Calculated properties

- Si in place of Hf at the 180° domain wall on (110) in polar orthorhombic (Pca21) HfO2, with the tetragonal pattern reversed and the polar layers in register, charge 0, defect at (0, 0, 0) of the non-polar parent's cell, one defect per 73 Å² of wall, wall moving with oxygen crossing the cation plane: HSE06 on r2SCAN+rVV10 geometries (remark: not checked against measurements; depends on the cell's width) highest overall energy barrier for domain-wall motion past the defect in the easier direction 0.917 eV, overall energy barrier for the domain wall to pass the defect, harder direction 1.200 eV, domain-wall motion barrier without the defect, for the same wall area 0.308 eV